Within ωB97M-V//r2SCAN+rVV10, the reaction Hhfac → hfac* + H* (by O-H scission, opening one of the surface's Si-O bonds; Hhfac = hexafluoroacetylacetone (enol)) on amorphous SiO₂ surface with an OH density of 4.1 nm⁻² (slab cell with a surface area of 1.45 nm²) (remark: r2SCAN+rVV10 missed its lab check on barriers; one patch of a glass that a learned potential made; the slab has a lower form) is found to have an activation barrier (from the adsorbed state) of 1.10 eV and a transition-state energy (relative to the separated reactants) of 0.19 eV.

Within unimolecular rate theory on ωB97M-V//PBE0-D3(BJ), gaseous CH3CHNCH3 (10 Pa partial pressure, N₂ buffer gas at 100 Pa) (remark: this method missed its lab check on main-group rates; faster routes may be missing) is found to have a log10 of an upper bound on the total one-step unimolecular decomposition rate in s⁻¹ (100 °C) of -24.8, a log10 of an upper bound on the total one-step unimolecular decomposition rate in s⁻¹ (200 °C) of -15.6, a log10 of an upper bound on the total one-step unimolecular decomposition rate in s⁻¹ (300 °C) of -9.6, a log10 of an upper bound on the total one-step unimolecular decomposition rate in s⁻¹ (400 °C) of -5.6 and a temperature at which an upper bound on the total one-step unimolecular decomposition rate reaches 0.01 s⁻¹ of 530 °C.

An In atom (bonded to 4 O and 2 H; to 5 O without the defect; 1.86 Å from the defect) at an O vacancy holding two H (charge 0; as two H on metals; the missing O was bonded to 3 In; nearest metals In at 2.0 Å, In at 2.2 Å, In at 2.3 Å, Ga at 3.0 Å and Zn at 3.1 Å) in amorphous In-Ga-Zn-O (In:Ga:Zn = 4:2:3) was studied in r2SCAN (remark: such values missed their lab check, which had only other elements; a learned potential made the glass; the sign means little, as η is near 1), where its quadrupole coupling C_Q of ¹¹⁵In equals 127 MHz and its field-gradient asymmetry η equals 0.97.

Within HSE06 on r2SCAN+rVV10 geometries, Pca2₁ HfO₂ with 6.25% Mg on cation sites, compensated by vacancies on 3.12% of O sites (zero stress, one Hf₃₀Mg₂O₆₂ SQS supercell, coherent switching, oxygen moving across the cation planes, Pbcm pathway) is found to have a computed band gap (at the transition state) of 5.01 eV.

Within r2SCAN, a Ga atom (neighbours O at 1.83, 1.87, 1.91 and 1.97 Å; nearest metal Zn at 3.14 Å; 4.42 Å from the defect) at an O vacancy (charge +1; the missing O was bonded to 2 Ga and 1 Zn; nearest metals Ga at 1.7 Å, Ga at 1.7 Å, Zn at 2.0 Å, Zn at 3.1 Å and Zn at 3.5 Å) in amorphous In-Ga-Zn-O (In:Ga:Zn = 1:3:6) (remark: a learned potential made the glass; this form is never the stable one in HSE06) is found to have a net s spin on the atom (in its PAW sphere) of 0.008 electrons, a net p spin on the atom (in its PAW sphere) of 0.007 electrons and a net d spin on the atom (in its PAW sphere) of 0.001 electrons.

Within r2SCAN, an In atom (bonded to 4 O; 3.94 Å from the defect) at an O vacancy (charge +2; the missing O was bonded to 3 In and 1 Zn; nearest metals Zn at 2.1 Å, In at 2.2 Å, In at 2.3 Å, In at 2.3 Å and Ga at 3.4 Å) in amorphous In-Ga-Zn-O (In:Ga:Zn = 10:1:1) (remark: not checked against measurements; a learned potential made the glass; without the cell's charged background, about 0.2 eV higher per unit of positive charge; with the core hole its sign may differ) is found to have an initial-state In 1s binding-energy shift (relative to its element's mean in the defect-free film) of 0.39 eV and an initial-state In 1s binding-energy shift (relative to the same atom without the defect) of 0.00 eV.

Within B2GP-PLYP-D3(BJ)//ωB97X-D3(BJ), the reaction MoF(OH)(g) → Mo(OH)(g) + F(g) (remark: not checked against measurements) is found to have a bond dissociation energy at 0 K of 5.43 eV.

An ordered monolayer of the phosphonic acid C8H19O3P (R-PO(OH)2 → RPO3H* + ½ H2, R = octyl) on (111) face of bare silver was studied in r2SCAN+rVV10 on rev-vdW-DF2 geometries (remark: this kind of calculation missed its lab check), where its packing density with the lowest energy per molecule (out of 3.47, 3.97 and 4.63) equals 3.97 molecules/nm².